Simulation summary

D022 tantalum trialuminide (100), 15.3 Å slab by PBEsol -> vacuum work function 4.38 eV; vs experiment: TaAl3 (phase not stated): work function = 3 eV (1500 K, approximate)
WIrO4 (I41md), neutral Ir vacancy, 24-atom cell, from the pure elements by PBE -> formation energy E_f -2.33 eV
ScGe2SbTe5 (P3m1), neutral Ge_Te (next to 6 Ge), 36-atom supercell by PBEsol -> calculated widest gap in the density of states around EF 0.229 eV, calculated highest occupied to lowest unoccupied eigenvalue gap 0.000 eV
AlBNP (Cm) by PBE -> density of states within about 0.2 eV of the Fermi energy 0.129 states/eV per atom
Ga2InP2As (Cm), neutral Ga_In, 30 atoms per supercell, pure elements as reference by PBEsol -> formation energy E_f -0.33 eV
Li16Nb2N8O (R-3), neutral V_Li (next to 5 Li, 3 N and 1 O), 27 atoms per supercell, pure elements as reference by PBEsol (remark: doubtful: it includes the strain energy of another functional's geometry) -> formation energy E_f 2.58 eV
chalcopyrite silver gallium sulfide (110) (I-42d), 7.9 Å slab by HSE06@PBE -> electron affinity (EA) 3.88 eV
Cs3Mg3Br5Cl4 (P-1) by r²SCAN -> V/N 30.2 A^3/atom
melilite-type Ba2ZnGe2O7 by LDA -> calculated widest gap in the density of states around EF 3.095 eV, calculated highest occupied to lowest unoccupied eigenvalue gap 3.095 eV
LaRh3B (Pm-3m), O_B, 25% O doping by r²SCAN -> length of lattice vector a 4.269 Å, ⟨d⟩ from the doped site to its 6 NNs 2.182 Å, volume change per atom 0.770 %
Ga2SeS, neutral Ga-on-Se antisite in a sheet, 32-atom cell by HSE06 (remark: doubtful) -> E_vac − E_VBM 5.69 eV
CdZn5 (P-6m2), neutral V_Cd, supercell of 24 atoms, under cadmium-rich conditions by PBE -> formation energy E_f -0.23 eV
Tl3AsSe3 (thallium arsenic selenide) (R3m), neutral Se_As, 28-atom supercell by PBE (remark: doubtful: the moment doesn't fit the electron count, so bands are partly filled on this k-mesh) -> calculated widest gap in the density of states around EF 0.402 eV, calculated highest occupied to lowest unoccupied eigenvalue gap 0.000 eV; vs experiment: undoped Tl3AsSe3 (R3m): band gap = 1.3 eV
L11 NiCu (R-3m), (11-20) surface, 3.7 Å film by r²SCAN (remark: doubtful) -> vacuum work function 4.44 eV
InSc2N3 (11-20) (P3m1), 5.2 Å slab by LDA -> surface energy γ 1.79 J m-2
La2In9Ga3 (Cm) by PBEsol -> mean interatomic distance between indium and its 5 nearest neighbouring atoms 2.955 Å, mean interatomic distance between gallium and its 5 nearest neighbouring atoms 2.811 Å